Compound	Case	Method	Remark	Result
pristine (100) surface of TiN	reaction [C6H5S]* + Mo(CO)6 → [C6H5S]Mo(CO)5* + CO at a full inhibitor layer of benzenethiol (bound by PhSH → C6H5S* + ½ H2; 2.8 per nm²), 1.78 nm² periodic slab, gas held at 10 Pa	transition-state theory on rev-vdW-DF2//r2SCAN+rVV10	not checked against measurements; an unconfirmed saddle; its electronic state is in doubt; with estimated vibrations	k_B T² d ln k/dT for the reaction from the adsorbed state at 250 °C 1.16 eV; log10 of the surface reaction rate constant relative to the adsorbed state, k in s⁻¹, T = 250 °C -0.6
OH-terminated monoclinic HfO2(-111) (2.3 terminal and 2.3 bridging OH nm⁻²)	reaction [C6H6N]* + HfCl4 → Cl* + [C6H6N]HfCl3 at a full inhibitor layer of aniline (bound by aniline + OH* → C6H6N* + H2O; 4.6 per nm²), 1.31 nm² periodic slab, gas held at 10 Pa	transition-state theory on HSE06-D3(BJ)//r2SCAN+rVV10	not checked against measurements; a higher saddle may lie on the way; an unconfirmed saddle; with estimated vibrations	k_B T² d ln k/dT for the reaction from the adsorbed state at 250 °C 2.65 eV; log10 of the surface reaction rate constant relative to the adsorbed state, k in s⁻¹, T = 250 °C -14.3; decadic logarithm of the reverse reaction rate constant, k in s⁻¹, at 250 °C -12.8; log10 of the reactive uptake coefficient at 250 °C -27.4
amorphous SiO2 surface with an OH density of 4.1 nm⁻²	reaction O-H* + Cu(hfac)2 → O-Cu(hfac)* + Hhfac (Cu(hfac)2 = bis(hexafluoroacetylacetonato)copper), 2.90 nm² periodic slab, gas held at 10 Pa	transition-state theory on HSE06-D3(BJ)//r2SCAN+rVV10	r2SCAN+rVV10 missed its lab check on sticking probabilities; one patch of a glass that a learned potential made; the slab has a lower form	k_B T² d ln k/dT for the reaction from the adsorbed state at 250 °C 0.79 eV; log10 of the surface reaction rate constant relative to the adsorbed state, k in s⁻¹, T = 250 °C 4.3; log10 of the reactive uptake coefficient at 250 °C -3.3
pristine W(110)	reaction [C6H6N]* + WF6 → F* + [C6H6N]WF5* at a full inhibitor layer of aniline (bound by aniline → C6H6N* + ½ H2; 2.7 per nm²), 1.48 nm² periodic slab, gas held at 10 Pa	transition-state theory on rev-vdW-DF2//r2SCAN+rVV10	not checked against measurements; from a constrained structure, not a true saddle; the adsorbed precursor is ionized, so this holds only at about one per cell; with estimated vibrations	k_B T² d ln k/dT for the reaction from the adsorbed state at 400 °C 1.28 eV; log10 of the surface reaction rate constant relative to the adsorbed state, k in s⁻¹, T = 400 °C 2.6; log10(forward TOF / s⁻¹) at 400 °C, without the back reaction -2.5
pristine Cu(111)	reaction Ru(EtCp)2 → C14H17Ru* + H* (by C-H scission; Ru(EtCp)2 = bis(ethylcyclopentadienyl)ruthenium) at a full inhibitor layer of butyltrihydroxysilane (bound by Si(nBu)(OH)3 → SiC4H11O3* + ½ H2; 5.4 per nm²), 1.48 nm² periodic slab, gas held at 10 Pa	transition-state theory on rev-vdW-DF2//r2SCAN+rVV10	not checked against measurements; a surface atom is drawn up, over an unknown barrier; from a constrained structure, not a true saddle; the reference layer relaxed to a lower form; with estimated vibrations	k_B T² d ln k/dT for the reaction from the adsorbed state at 250 °C 3.70 eV; log10 of the surface reaction rate constant relative to the adsorbed state, k in s⁻¹, T = 250 °C -21.8; log10 of the reactive uptake coefficient at 250 °C -36.9
pristine Ru(0001)	reaction Ru(dmpd)2 → C14H21Ru* + H* (by C-H scission; Ru(dmpd)2 = bis(2,4-dimethylpentadienyl)ruthenium) at a full inhibitor layer of (dimethylamino)trimethylsilane (bound by SiMe3(NMe2) → SiC5H14N* + ½ H2; 1.9 per nm²), 1.57 nm² periodic slab, gas held at 10 Pa	transition-state theory on r2SCAN+rVV10	not checked against measurements; an unconfirmed saddle; the inhibitors move aside, over an unknown barrier; with estimated vibrations	k_B T² d ln k/dT for the reaction from the adsorbed state at 250 °C 0.87 eV; log10 of the surface reaction rate constant relative to the adsorbed state, k in s⁻¹, T = 250 °C 4.0